crystal  system  theory  remark  ¹⁷O C_Q [MHz]  asymmetry parameter of the nuclear quadrupole interaction
amorphous InGaZnO4 of low density (5.24 g/cm³)  O atom (bonded to 1 In, 1 Ga and 1 Zn at 1.84 to 2.09 Å), defect-free, quenched sample 7  r2SCAN  such values missed their lab check; a learned potential made the glass  5.71  0.64